{"formula": "trigonal SrLaAg₂Si₂", "sg": "P3̄m1, trigonal", "xc": "r2SCAN+SOC", "volume [A^3/atom]": 24.4}
{"formula": "orthorhombic ScGaAl₂N₄", "sg": "Pmm2, orthorhombic", "xc": "optB88-vdW", "volume [A^3/atom]": 11.9}